{"formula": "Si₅C₃Ge₂", "sg": "C2", "case": "(100)-oriented surface, film thickness 7.6 Å", "xc": "DFT-PBEsol", "remark": "doubtful: the cells may differ in a second way, such as a distortion that only some of them made, so their differences needn't come from the stated change", "surface energy [J/m²]": 1.7}
{"formula": "GeP₃", "sg": "R3̄m", "case": "(101̄1)-oriented surface, film thickness 5.1 Å", "xc": "DFT-PBE", "remark": "doubtful: it includes the strain energy of another functional's geometry", "surface energy [J/m²]": 0.4}
{"formula": "fluorite CdF₂", "sg": "Fm3̄m", "case": "(111)-oriented surface, film thickness 15.6 Å", "xc": "WC", "remark": "doubtful: it includes the strain energy of another functional's geometry", "surface energy [J/m²]": 0.5}
{"formula": "CSi₃", "sg": "R3m", "case": "(112̄0)-oriented surface, film thickness 6.8 Å", "xc": "MEAM (force field)", "surface energy [J/m²]": 2.0}
{"formula": "AuAg₃", "sg": "P6₃/mmc", "case": "(0001)-oriented surface, film thickness 7.0 Å", "xc": "PET-MAD-S 1.6 (machine-learned potential)", "surface energy [J/m²]": 0.9}
{"formula": "InScZnO₄", "sg": "R3m", "case": "(112̄0)-oriented surface, film thickness 3.4 Å", "xc": "MACE-MPA-0 (machine-learned potential)", "surface energy [J/m²]": 0.8}
{"formula": "MoAs₂", "sg": "C2/m", "case": "(100)-oriented surface, film thickness 3.9 Å", "xc": "DFT-PBEsol", "surface energy [J/m²]": 1.4}
{"formula": "monoclinic ZrO₂", "sg": "P2₁/c", "case": "(010)-oriented surface, film thickness 10.4 Å", "lab value": "ZrO2 (monoclinic, P21/c): mean surface energy 2.9 J/m² (surface enthalpy, hydrated surface, averaged over facets, calorimetry on nanoparticles)", "xc": "rigid-ion Morse (force field)", "surface energy [J/m²]": 3.9}